Simulation summary

We ran r2SCAN on BiMn2GaS6 in P21/m and found that its electrons per atom (filled shells, Bi 6s) is 1.9, its band centre from the Fermi level (filled shells, Bi 6s) is -10.81 eV, its electrons per atom (filled shells, Bi 6p) is 2.2, its electrons per atom (filled shells, Mn 3d) is 5.2, its band centre from the Fermi level (filled shells, Mn 3d) is -3.61 eV and its electrons per atom (filled shells, Ga 4s) is 1.0. We ran r2SCAN on LaIrIn4 in Cmcm and found that its electrons per atom (filled shells, In 5s) is 1.1, its band centre from the Fermi level (filled shells, In 5s) is -5.63 eV, its electrons per atom (filled shells, In 5p) is 1.9 and its band centre from the Fermi level (filled shells, In 5p) is -3.07 eV. We ran r2SCAN+rVV10 on La$_{6}$InTe$_{5}$ in C2/m and found that its electrons per atom (filled shells, In 5p) is 2.3, its band centre from the Fermi level (filled shells, In 5p) is -0.92 eV, its electrons per atom (filled shells, Te 5s) is 1.6, its band centre from the Fermi level (filled shells, Te 5s) is -12.12 eV, its electrons per atom (filled shells, Te 5p) is 4.4 and its band centre from the Fermi level (filled shells, Te 5p) is -3.86 eV. When MgGa2TeS6 in C2/c is calculated with r2SCAN, the electrons per atom (filled shells, S 3p) is 4.7 and the band centre from the valence band top (filled shells, S 3p) is -2.42 eV. We ran r2SCAN+rVV10 on Ag$_{3}$TeS$_{4}$ in Pmn2$_{1}$ and found that its electrons per atom (filled shells, Ag 4d) is 9.8, its band centre from the Fermi level (filled shells, Ag 4d) is -3.50 eV, its electrons per atom (filled shells, Te 5s) is 1.8, its band centre from the Fermi level (filled shells, Te 5s) is -12.49 eV, its electrons per atom (filled shells, Te 5p) is 3.1 and its electrons per atom (filled shells, S 3p) is 4.7. When ZrCu$_{4}$Al$_{8}$ in I4/mmm is calculated with r2SCAN, the electrons per atom (filled shells, Zr 4d) is 3.4, the band centre from the Fermi level (filled shells, Zr 4d) is -2.40 eV, the electrons per atom (filled shells, Cu 3d) is 9.7, the band centre from the Fermi level (filled shells, Cu 3d) is -4.65 eV, the electrons per atom (filled shells, Al 3p) is 2.4 and the band centre from the Fermi level (filled shells, Al 3p) is -4.65 eV. When Hf$_{2}$Nb$_{3}$P$_{2}$ in C2/m is calculated with r2SCAN, the electrons per atom (filled shells, Hf 5d) is 3.0, the band centre from the Fermi level (filled shells, Hf 5d) is -2.17 eV, the electrons per atom (filled shells, Nb 4d) is 4.4, the band centre from the Fermi level (filled shells, Nb 4d) is -2.32 eV, the electrons per atom (filled shells, P 3p) is 3.6 and the band centre from the Fermi level (filled shells, P 3p) is -4.77 eV. We ran r2SCAN on La$_{8}$RuZn$_{2}$ in C2/m and found that its electrons per atom (filled shells, La 5d) is 2.4, its band centre from the Fermi level (filled shells, La 5d) is -1.18 eV, its electrons per atom (filled shells, La 4f) is 0.1, its band centre from the Fermi level (filled shells, La 4f) is -1.02 eV, its electrons per atom (filled shells, Ru 4d) is 7.3 and its band centre from the Fermi level (filled shells, Ru 4d) is -2.09 eV. When YInSe3 in R3m is calculated with r2SCAN+rVV10, the electrons per atom (filled shells, Y 4d) is 1.8, the electrons per atom (filled shells, In 5s) is 1.0, the band centre from the valence band top (filled shells, In 5s) is -6.20 eV, the electrons per atom (filled shells, In 5p) is 1.5, the electrons per atom (filled shells, Se 4p) is 4.6 and the band centre from the valence band top (filled shells, Se 4p) is -1.94 eV. When CoAuTe$_{4}$ in P2/m is calculated with r2SCAN+rVV10, the electrons per atom (filled shells, Te 5p) is 4.2 and the band centre from the Fermi level (filled shells, Te 5p) is -3.57 eV. We ran r2SCAN+rVV10 on OsOCl3 in P42/mnm and found that its electrons per atom (filled shells, Os 5d) is 5.7, its band centre from the valence band top (filled shells, Os 5d) is -4.26 eV, its electrons per atom (filled shells, O 2p) is 4.7, its band centre from the valence band top (filled shells, O 2p) is -4.85 eV, its electrons per atom (filled shells, Cl 3p) is 5.2 and its band centre from the valence band top (filled shells, Cl 3p) is -3.11 eV. When K$_{2}$B$_{4}$O$_{5}$(OH)$_{4}$·H$_{2}$O in P$\bar{1}$ is calculated with r2SCAN, the electrons per atom (filled shells, O 2p) is 5.0 and the band centre from the valence band top (filled shells, O 2p) is -2.87 eV.